When an O atom (bonded to 2 Ga and 1 Zn; to 1 In, 2 Ga and 1 Zn without the defect; 2.00 Å from the defect) at interstitial H (charge +1; as a hydroxyl; nearest metals In at 2.6 Å, In at 2.6 Å, In at 2.7 Å, Ga at 2.8 Å and Ga at 2.8 Å) in low-density amorphous structure of InGaZnO₄ at 5.53 grams per cubic centimetre is calculated with HSE06 on r²SCAN geometries (remark: such values missed their lab check; a learned potential made the glass; includes a lasting rearrangement of the glass), the ¹⁷O quadrupole coupling constant (C_Q) is 4.16 MHz.
When an O atom (neighbours Ga at 1.82 Å (which has 4 O), In at 2.13 Å (5 O), In at 2.17 Å (6 O); 2.49 Å from the defect) at interstitial H (charge -1; as H on metal; nearest metals Ga at 1.7 Å, In at 1.9 Å, Zn at 2.2 Å, Ga at 3.0 Å and In at 3.4 Å) in non-crystalline In–Ga–Zn oxide with [In]:[Ga]:[Zn] = 3:1:2 is calculated with LAK on r²SCAN geometries (remark: such values missed their lab check; a learned potential made the glass; the structure isn't a minimum in HSE06; usually not the lowest form at this charge; the sign means little, as η is near 1), the ¹⁷O quadrupole coupling constant (C_Q) is -3.92 MHz and the asymmetry parameter of the nuclear quadrupole interaction is 0.90.
When an O atom (bonded to 3 Ga; 2.88 Å from the defect) at an O vacancy (charge 0; the missing O was bonded to 1 In and 2 Ga; nearest metals Ga at 1.7 Å, Ga at 1.7 Å, In at 2.5 Å, In at 2.9 Å and Ga at 3.2 Å) in amorphous oxide of In and Ga in the atomic ratio 1:1 is calculated with LAK on r²SCAN geometries (remark: such values missed their lab check; a learned potential made the glass), the ¹⁷O quadrupole coupling constant (C_Q) is 4.43 MHz.
When an O atom (bonded to 3 Ga; 2.30 Å from the defect) at an O vacancy holding one H (charge -1; as H on metal; the missing O was bonded to 3 Ga; nearest metals Ga at 1.8 Å, Ga at 1.9 Å, Ga at 2.4 Å, Ga at 3.3 Å and Ga at 3.6 Å) in amorphous form of Ga₂O₃ is calculated with HSE06 on r²SCAN geometries (remark: such values missed their lab check; a learned potential made the glass; metals trap two of the electrons, and in HSE06 such forms are almost never as stable as charge +1), the ¹⁷O quadrupole coupling constant (C_Q) is 6.25 MHz.
When an O atom (bonded to 2 In and 2 Zn; 3.32 Å from the defect) at interstitial H (charge +1; as a hydroxyl; nearest metals In at 2.3 Å, Zn at 2.5 Å, In at 2.6 Å, Zn at 3.0 Å and In at 3.1 Å) in non-crystalline In–Ga–Zn oxide with [In]:[Ga]:[Zn] = 2:1:3 is calculated with HSE06 on r²SCAN geometries (remark: such values missed their lab check; a learned potential made the glass), the ¹⁷O quadrupole coupling constant (C_Q) is -2.08 MHz.
When an O atom (bonded to 1 In and 2 Ga; to 1 In, 2 Ga and 1 Zn without the defect; 2.48 Å from the defect) at an O vacancy (charge 0; the missing O was bonded to 2 In and 1 Ga; nearest metals In at 2.2 Å, In at 2.3 Å, Ga at 2.9 Å, In at 3.0 Å and Zn at 3.4 Å) in non-crystalline In–Ga–Zn oxide with [In]:[Ga]:[Zn] = 2:3:1 is calculated with HSE06 on r²SCAN geometries (remark: such values missed their lab check; a learned potential made the glass; it may ionize in a larger cell), the ¹⁷O quadrupole coupling constant (C_Q) is 3.30 MHz.
When an O atom (bonded to 2 In and 1 Ga at 1.85 to 2.22 Å) in non-crystalline In–Ga–Zn oxide with [In]:[Ga]:[Zn] = 1:1:2 (no defects, quench #5) is calculated with r²SCAN with semicore states (remark: such values missed their lab check; a learned potential made the glass), the ¹⁷O quadrupole coupling constant (C_Q) is 5.74 MHz.
When an O atom (bonded to 1 In and 3 Zn; 3.37 Å from the defect) at an O vacancy (charge 0; the missing O was bonded to 4 In; nearest metals In at 1.7 Å, In at 1.8 Å, In at 2.5 Å, Zn at 2.9 Å and In at 2.9 Å) in amorphous oxide of In and Zn in the atomic ratio 1:2 is calculated with HSE06 on r²SCAN geometries (remark: such values missed their lab check; a learned potential made the glass; includes a lasting rearrangement of the glass), the ¹⁷O quadrupole coupling constant (C_Q) is 4.09 MHz.
We ran DFT (r2SCAN) on an O atom (bonded to 3 In; 1.68 Å from the defect) at interstitial H (charge +1; as a hydroxyl; nearest metals In at 2.5 Å, In at 2.6 Å, In at 2.7 Å, In at 2.7 Å and In at 3.0 Å) in non-crystalline In–Ga–Zn oxide with [In]:[Ga]:[Zn] = 5:1:3 (remark: such values missed their lab check; a learned potential made the glass) and found that its ¹⁷O quadrupole coupling constant (C_Q) is -4.03 MHz and its asymmetry parameter of the nuclear quadrupole interaction is 0.59.
When an O atom (bonded to 3 Ga; 3.97 Å from the defect) at interstitial H (charge +1; as a hydroxyl; nearest metals Ga at 2.3 Å, Zn at 2.5 Å, Ga at 2.5 Å, Ga at 2.5 Å and Zn at 2.8 Å) in non-crystalline In–Ga–Zn oxide with [In]:[Ga]:[Zn] = 1:4:1 is calculated with LAK on r²SCAN geometries (remark: such values missed their lab check; a learned potential made the glass), the ¹⁷O quadrupole coupling constant (C_Q) is -3.83 MHz.
We ran HSE06 on r²SCAN geometries on an O atom (neighbours Ga at 1.86 Å (which has 4 O), In at 2.11 Å (5 O), In at 2.12 Å (6 O); 3.4 Å from the defect) at an O vacancy holding one H (charge -1; as H on metal; the missing O was bonded to 3 In and 1 Ga; nearest metals Ga at 1.6 Å, In at 2.3 Å, In at 2.6 Å, In at 3.0 Å and In at 3.6 Å) in amorphous oxide of In and Ga in the atomic ratio 3:1 (remark: such values missed their lab check; a learned potential made the glass; it may ionize in a larger cell; metals trap two of the electrons, and in HSE06 such forms are almost never as stable as charge +1) and found that its ¹⁷O quadrupole coupling constant (C_Q) is 4.84 MHz and its asymmetry parameter of the nuclear quadrupole interaction is 0.35.
We ran LAK on r²SCAN geometries on an O atom (bonded to 1 In and 2 Ga; 3.89 Å from the defect) at an O vacancy holding one H (charge +1; as H on metal; the missing O was bonded to 1 In, 1 Ga and 1 Zn; nearest metals Ga at 1.8 Å, In at 2.3 Å, Zn at 2.6 Å, Ga at 3.3 Å and Zn at 3.5 Å) in non-crystalline In–Ga–Zn oxide with [In]:[Ga]:[Zn] = 2:1:1 (remark: such values missed their lab check; a learned potential made the glass) and found that its ¹⁷O quadrupole coupling constant (C_Q) is 4.69 MHz.
When an O atom (of a hydroxyl; neighbours Zn at 1.91 Å (which has 5 O), In at 2.10 Å (5 O); H at 0.981 Å; 0.98 Å from the defect) at interstitial H (charge -1; as a hydroxyl; nearest metals Zn at 2.4 Å, In at 2.7 Å, Ga at 2.7 Å, Zn at 2.7 Å and In at 2.8 Å) in non-crystalline In–Ga–Zn oxide with [In]:[Ga]:[Zn] = 1:3:2 is calculated with HSE06 on r²SCAN geometries (remark: such values missed their lab check; a learned potential made the glass; metals trap two of the electrons, and in HSE06 such forms are almost never as stable as charge +1; includes a lasting rearrangement of the glass; the sign means little, as η is near 1), the ¹⁷O quadrupole coupling constant (C_Q) is 5.89 MHz and the asymmetry parameter of the nuclear quadrupole interaction is 0.87.
We ran DFT (r2SCAN) on an O atom (bonded to 2 In, 1 Ga and 1 Zn; 2.80 Å from the defect) at an O vacancy (charge +2; the missing O was bonded to 3 In and 1 Zn; nearest metals Zn at 2.1 Å, In at 2.4 Å, In at 2.7 Å, In at 2.8 Å and Ga at 3.2 Å) in non-crystalline In–Ga–Zn oxide with [In]:[Ga]:[Zn] = 4:1:1 (remark: such values missed their lab check; a learned potential made the glass; includes a lasting rearrangement of the glass; the sign means little, as η is near 1) and found that its ¹⁷O quadrupole coupling constant (C_Q) is 2.10 MHz and its asymmetry parameter of the nuclear quadrupole interaction is 0.90.
When an O atom (bonded to 4 Zn; 3.12 Å from the defect) at an O vacancy holding one H (charge -1; as H on metal; the missing O was bonded to 1 In and 3 Zn; nearest metals Zn at 1.5 Å, Zn at 1.8 Å, In at 2.0 Å, Zn at 2.5 Å and Zn at 3.1 Å) in amorphous oxide of In and Zn in the atomic ratio 1:3 is calculated with DFT (r2SCAN) (remark: such values missed their lab check; a learned potential made the glass; it may ionize in a larger cell; metals trap two of the electrons, and in HSE06 such forms are almost never as stable as charge +1), the ¹⁷O quadrupole coupling constant (C_Q) is -1.87 MHz and the asymmetry parameter of the nuclear quadrupole interaction is 0.80.
We ran LAK on r²SCAN geometries on an O atom (bonded to 4 Zn; 3.35 Å from the defect) at an O vacancy holding one H (charge +1; as H on metal; the missing O was bonded to 1 Ga and 3 Zn; nearest metals Ga at 1.8 Å, Zn at 1.9 Å, Zn at 2.4 Å, Zn at 3.0 Å and Zn at 3.2 Å) in amorphous oxide of Ga and Zn in the atomic ratio 1:2 (remark: such values missed their lab check; a learned potential made the glass) and found that its ¹⁷O quadrupole coupling constant (C_Q) is 3.33 MHz.
We ran HSE06 on r²SCAN geometries on an O atom (bonded to 2 In and 2 Zn; 2.98 Å from the defect) at an O vacancy (charge +2; the missing O was bonded to 3 In and 1 Zn; nearest metals In at 2.4 Å, In at 2.5 Å, Zn at 2.7 Å, In at 2.9 Å and Zn at 3.1 Å) in non-crystalline In–Ga–Zn oxide with [In]:[Ga]:[Zn] = 5:1:6 (remark: such values missed their lab check; a learned potential made the glass) and found that its ¹⁷O quadrupole coupling constant (C_Q) is -2.44 MHz.
We ran LAK on r²SCAN geometries on an O atom (bonded to 1 In and 2 Zn; to 1 In and 3 Zn without the defect; 2.86 Å from the defect) at interstitial H (charge -1; as a hydroxyl; nearest metals In at 2.6 Å, In at 2.6 Å, Zn at 2.7 Å, In at 2.7 Å and Zn at 2.7 Å) in amorphous oxide of In and Zn in the atomic ratio 1:1 (remark: such values missed their lab check; a learned potential made the glass; the structure isn't a minimum in HSE06; it may ionize in a larger cell; metals trap two of the electrons, and in HSE06 such forms are almost never as stable as charge +1; includes a lasting rearrangement of the glass) and found that its ¹⁷O quadrupole coupling constant (C_Q) is 3.48 MHz.
We ran DFT (r2SCAN) on an O atom (neighbours In at 2.08 Å (which has 5 O), In at 2.12 Å (5 O), In at 2.24 Å (6 O), In at 2.27 Å (6 O); 3.43 Å from the defect) at an O vacancy (charge +2; the missing O was bonded to 4 In; nearest metals In at 2.3 Å, In at 2.5 Å, In at 2.6 Å, In at 2.7 Å and Zn at 3.2 Å) in amorphous In-Zn oxide (In:Zn = 5:1) (remark: such values missed their lab check; a learned potential made the glass) and found that its ¹⁷O quadrupole coupling constant (C_Q) is 3.76 MHz and its asymmetry parameter of the nuclear quadrupole interaction is 0.80.
When an O atom (bonded to 2 Ga and 1 Zn at 1.83 to 1.98 Å) (the higher in coupling of 2 such) in amorphous oxide of Ga and Zn in the atomic ratio 1:1 (no defects, quench #1) is calculated with DFT (r2SCAN) (remark: such values missed their lab check; a learned potential made the glass), the ¹⁷O quadrupole coupling constant (C_Q) is 5.75 MHz and the asymmetry parameter of the nuclear quadrupole interaction is 0.54.
We ran DFT (r2SCAN) on an O atom (bonded to 1 In and 2 Ga at 1.88 to 2.06 Å) in amorphous oxide of In and Ga in the atomic ratio 1:2 (no defects, quench #1) (remark: such values missed their lab check; a learned potential made the glass) and found that its ¹⁷O quadrupole coupling constant (C_Q) is 4.15 MHz and its asymmetry parameter of the nuclear quadrupole interaction is 0.72.
When an O atom (bonded to 4 Zn; to 1 In and 3 Zn without the defect; 2.78 Å from the defect) at interstitial H (charge -1; as a hydroxyl; nearest metals Zn at 2.2 Å, Zn at 2.7 Å, In at 2.7 Å, Zn at 2.7 Å and Zn at 2.8 Å) in non-crystalline In–Ga–Zn oxide with [In]:[Ga]:[Zn] = 1:1:4 is calculated with LAK on r²SCAN geometries (remark: such values missed their lab check; a learned potential made the glass; it may ionize in a larger cell; metals trap two of the electrons, and in HSE06 such forms are almost never as stable as charge +1), the ¹⁷O quadrupole coupling constant (C_Q) is -2.15 MHz.
We ran r²SCAN with semicore states on an O atom (bonded to 2 In and 2 Zn at 1.94 to 2.23 Å) in non-crystalline In–Ga–Zn oxide with [In]:[Ga]:[Zn] = 2:1:2 (no defects, quench #4) (remark: such values missed their lab check; a learned potential made the glass) and found that its ¹⁷O quadrupole coupling constant (C_Q) is 1.63 MHz.
When an O atom (bonded to 2 In and 1 Ga at 1.94 to 2.14 Å) in non-crystalline In–Ga–Zn oxide with [In]:[Ga]:[Zn] = 1:2:1 (no defects, quench #3) is calculated with r²SCAN with semicore states (remark: such values missed their lab check; a learned potential made the glass), the ¹⁷O quadrupole coupling constant (C_Q) is 3.00 MHz.
We ran DFT (r2SCAN) on an O atom (bonded to 4 In; 3.52 Å from the defect) at an O vacancy (charge 0; the missing O was bonded to 4 In; nearest metals In at 2.0 Å, In at 2.0 Å, In at 2.4 Å, In at 2.7 Å and In at 4.0 Å) in amorphous form of In₂O₃ (remark: such values missed their lab check; a learned potential made the glass; it may ionize in a larger cell) and found that its ¹⁷O quadrupole coupling constant (C_Q) is -2.33 MHz and its asymmetry parameter of the nuclear quadrupole interaction is 0.66.
When an O atom (bonded to 4 Zn; 3.84 Å from the defect) at an O vacancy (charge +2; the missing O was bonded to 4 Zn; nearest metals Zn at 2.1 Å, Zn at 2.3 Å, Zn at 2.3 Å, Zn at 2.4 Å and Zn at 2.9 Å) in amorphous oxide of Ga and Zn in the atomic ratio 1:5 is calculated with DFT (r2SCAN) (remark: such values missed their lab check; a learned potential made the glass), the ¹⁷O quadrupole coupling constant (C_Q) is 1.63 MHz and the asymmetry parameter of the nuclear quadrupole interaction is 0.74.